Simulation summary

DFT (r2SCAN) gives cubic GaRh2Se4 (space group Fd-3m, No. 227) an ε_2 at 0.5 eV excluding the intraband (Drude) term of 16, an ε_2 at 0.75 eV excluding the intraband (Drude) term of 13, an ε_2 at 1 eV excluding the intraband (Drude) term of 13, an ε_2 at 1.25 eV excluding the intraband (Drude) term of 12, an ε_2 at 1.5 eV excluding the intraband (Drude) term of 14 and an ε_2 at 2 eV excluding the intraband (Drude) term of 11.
DFT (r2SCAN) predicts that cubic MgPdRhZn (space group F-43m, No. 216) has an ε_2 at 0.5 eV excluding the intraband (Drude) term of 14, an ε_2 at 0.75 eV excluding the intraband (Drude) term of 17, an ε_2 at 1 eV excluding the intraband (Drude) term of 21, an ε_2 at 1.25 eV excluding the intraband (Drude) term of 24, an ε_2 at 1.5 eV excluding the intraband (Drude) term of 23 and an ε_2 at 2 eV excluding the intraband (Drude) term of 17.
DFT (r2SCAN) gives monoclinic Ga6MgPd (space group C2/m, No. 12) an ε_2 at 0.5 eV excluding the intraband (Drude) term of 120, an ε_2 at 0.75 eV excluding the intraband (Drude) term of 90, an ε_2 at 1 eV excluding the intraband (Drude) term of 72, an ε_2 at 1.25 eV excluding the intraband (Drude) term of 55, an ε_2 at 1.5 eV excluding the intraband (Drude) term of 45 and an ε_2 at 2 eV excluding the intraband (Drude) term of 29.
DFT (r2SCAN) gives rhombohedral Au3In7La (space group R-3c, No. 167) an ε_2 at 0.5 eV excluding the intraband (Drude) term of 64, an ε_2 at 0.75 eV excluding the intraband (Drude) term of 78, an ε_2 at 1 eV excluding the intraband (Drude) term of 74, an ε_2 at 1.25 eV excluding the intraband (Drude) term of 55, an ε_2 at 1.5 eV excluding the intraband (Drude) term of 44 and an ε_2 at 2 eV excluding the intraband (Drude) term of 28.
DFT (r2SCAN) gives tetragonal Al3Sc2Y (space group P4/mmm, No. 123) an ε_2 at 3 eV excluding the intraband (Drude) term of 16 and an ε_2 at 5 eV excluding the intraband (Drude) term of 5.3.
r2SCAN+rVV10 predicts that rhombohedral BaNiRhSr (space group R3m, No. 160) has an ε_2 at 3 eV excluding the intraband (Drude) term of 10 and an ε_2 at 5 eV excluding the intraband (Drude) term of 3.4.
DFT (r2SCAN) predicts that cubic AuBa (space group Fm-3m, No. 225) has an ε_2 at 3 eV excluding the intraband (Drude) term of 0.09 and an ε_2 at 5 eV excluding the intraband (Drude) term of 6.6.
r2SCAN+rVV10 gives orthorhombic In3Te (space group Imma, No. 74) an ε_2 at 0.5 eV excluding the intraband (Drude) term of 78, an ε_2 at 0.75 eV excluding the intraband (Drude) term of 43, an ε_2 at 1 eV excluding the intraband (Drude) term of 39, an ε_2 at 1.25 eV excluding the intraband (Drude) term of 29, an ε_2 at 1.5 eV excluding the intraband (Drude) term of 26 and an ε_2 at 2 eV excluding the intraband (Drude) term of 31.